DFT results

At the r2SCAN level, the monoclinic Ce₃GeTe₂(111) surface [C2/m, monoclinic] shows a surface energy of 0.85 J/m².
At the r2SCAN level, orthorhombic Ni₄Sr₃Li₃N₄ [Immm, orthorhombic] (remark: the magnetic order is undecided) shows a maximum atomic magnetic moment μ_max of 0.12 μ_B, a spontaneous magnetization of 0.03 T, a magnitude of the spin polarization at the Fermi level of 17 % and an energetic preference for ferromagnetism over the lowest-lying alternative ordering of -6 meV per magnetic atom.